r2SCAN predicts that an O atom (bonded to 1 In, 2 Ga and 1 Zn; 2.41 Å from the defect) at an O vacancy holding two H (charge 0; as two H on metals; the missing O was bonded to 2 In and 1 Ga; nearest metals In at 1.8 Å, Ga at 1.8 Å, In at 2.3 Å, Ga at 3.1 Å and Ga at 3.2 Å) in amorphous In-Ga-Zn oxide (In:Ga:Zn = 1:3:2) (remark: not checked against measurements; a learned potential made the glass; with the core hole its sign may differ) has an O 1s binding energy shift in the initial-state approximation, relative to the O mean in the pristine film of 0.47 eV and an initial-state O 1s core-level binding energy shift relative to the same atom in the defect-free structure of 0.29 eV.
r²SCAN+rVV10 predicts that iron-doped ZrO2 in the polar Pca2_1 phase, Fe on 6.25% of cation sites with compensating V_O on 1.56% of O sites (stress-free, one SQS (Zr30Fe2O63), homogeneous switching, polar layers become spacers and spacers become polar) has a cell volume per cation at the saddle point of 33.82 Å^3 and a theoretical bandgap (at the transition state) of 2.24 eV.
r2SCAN predicts that an O atom (bonded to 3 In and 1 Ga; 3.10 Å from the defect) at an O vacancy holding two H (charge +2; as one H on metal and a hydroxyl; the missing O was bonded to 3 In and 1 Zn; nearest metals In at 2.0 Å, In at 2.3 Å, In at 2.4 Å, Zn at 2.4 Å and Zn at 3.0 Å) in amorphous InGaZnO4 (a-InGaZnO4) (remark: such values missed their lab check; a learned potential made the glass) has a ¹⁷O quadrupolar coupling constant C_Q of -1.92 MHz and an electric-field-gradient (EFG) asymmetry η of 0.33.
r2SCAN predicts that an O atom (bonded to 2 In and 1 Ga; 3.32 Å from the defect) at interstitial H (charge +1; as a hydroxyl; nearest metals Zn at 2.3 Å, Ga at 2.4 Å, Ga at 2.7 Å, Zn at 2.9 Å and Zn at 3.1 Å) in non-crystalline In–Ga–Zn oxide with [In]:[Ga]:[Zn] = 1:1:2 (remark: not checked against measurements; a learned potential made the glass; includes a lasting rearrangement of the glass; without the cell's charged background, about 0.2 eV higher per unit of positive charge; with the core hole its sign may differ) has an O 1s binding energy shift in the initial-state approximation, relative to the O mean in the pristine film of 0.11 eV and an initial-state O 1s core-level binding energy shift relative to the same atom in the defect-free structure of 0.00 eV.
LDA gives Y-doped wurtzite AlN with Y on 4.17% of cation sites (single-domain, fully relaxed Al46Y2N48 supercell, one special quasi-random structure) (remark: not checked against measurements) a piezoelectric tensor element e33 of 1.74 C m⁻², a piezoelectric tensor element e31 of -0.69 C m⁻², a piezoelectric tensor element e15 of -0.39 C m⁻² and an effective piezoelectric stress coefficient e31,f of a clamped film of -1.29 C m⁻².
r²SCAN+rVV10 gives O2 on bare low-quartz SiO2(0001) with siloxane bridges (non-dissociative adsorption, θ = 0.70 nm⁻²) a distortion energy of the surface on adsorption of 0.00 eV, a ΔE_def of the adsorbate of 0.00 eV, an interaction energy of the deformed adsorbate and surface of -0.12 eV, a nonlocal dispersion contribution to the adsorption energy of -0.08 eV, a ZPE change on adsorption of 0.02 eV and a highest-frequency harmonic mode of the adsorbate of 1626 cm^-1.
RPBE gives B migration by the interstitial mechanism in Ta [Im-3m] (path: the lowest for long-range travel) (remark: the same calculation in PBEsol missed its lab check) an activation volume for migration (positive when the barrier increases with pressure) of 0.1 Å^3, a minimum ∂Em/∂ε_biax over orientations, (110) plane, tensile strain positive of -39 meV/%, a strain derivative of the migration barrier for biaxial strain in the (110) plane (tensile positive), maximum over orientations of 74 meV/%, a lowest (signed) strain coefficient of the migration energy among orientations, under uniaxial tension along [100] of -52 meV/% and an upper limit over orientations of the slope of hopping barrier versus tensile strain, uniaxial loading along [100] of 104 meV/%.
HSE06 on r²SCAN+rVV10 geometries gives zinc blende ZnO with Mg on 41.7% of the cation sites (stress-free, one quasi-random Zn28Mg20O48 cell) (remark: not checked against measurements) an E − Ewz of 36.5 meV per formula unit.
transition-state theory on optB88-vdW//r²SCAN+rVV10 gives H2 adsorbed on a full inhibitor layer of aniline (bound by aniline + OH* → C6H6N* + H2O; 2.3 per nm²) on m-ZrO2(-111) hydroxylated with 4.5 bridging OH nm⁻² (supercell area 1.33 nm², p_gas = 10 Pa) (remark: r2SCAN+rVV10 missed its lab check on layers' densities and losses) a log10 of the equilibrium site occupancy (fraction of sites) by the intact molecule at 250 °C, neglecting reactions of -7.6.
transition-state theory on rev-vdW-DF2//r²SCAN+rVV10 gives dichlorobis(cyclopentadienyl)hafnium adsorbed on a full inhibitor layer of acetic acid (bound by AcOH + NH2* → C2H3O2* + NH3; 4.3 per nm²) on amorphous Si3N4 film surface with NH2 and NH site densities of 4.3 and 4.3 nm⁻², respectively (supercell area 1.16 nm², p_gas = 10 Pa) (remark: not checked against measurements; one patch of a glass that a learned potential made; the slab has a lower form; with estimated vibrations) a log10 of the equilibrium site occupancy (fraction of sites) by the intact molecule at 250 °C, neglecting reactions of -7.1.
RPBE predicts that a single Mo adatom on Co(0001) with Bi in a quarter of its top layer (remark: the added element's arrangement is assumed) has a closest Co separation at the diffusion saddle point (lowest-barrier hop) of 2.13 Å, a height above the topmost atom of the clean surface at the saddle point of the lowest-barrier hop of 0.44 Å, a Bader charge at the transition state of the lowest-barrier hop of 0.31 e and a magnitude of the adatom's Hirshfeld spin moment at the transition state of the lowest-barrier hop of 0.49 μ_B.
rev-vdW-DF2 predicts that nitrogen interstitial in the subsurface region of RuAl(100) (Al-terminated) (energetically most favourable site up to 2.15 Å into the slab, at 1.4 N atoms per square nanometre) has a N local vibrational mode (LVM) frequency, lowest of three, host frozen of 550 cm^-1, a N vibrational frequency (second highest of three modes, frozen lattice) of 555 cm^-1 and a highest of the three N normal-mode frequencies in a rigid host of 641 cm^-1.